crystal  symmetry  case  functional  remark  adsorption energy of S by HSE06+D4 [eV]  adsorption energy of H less that of S by HSE06+D4 [eV]
InPt(0001) slab  P6/mmm  slab: large  the study of adsorption in HSE06+D4 (starting from r2SCAN's structures)  on one of two sides that nearly tie  -1.12  0.41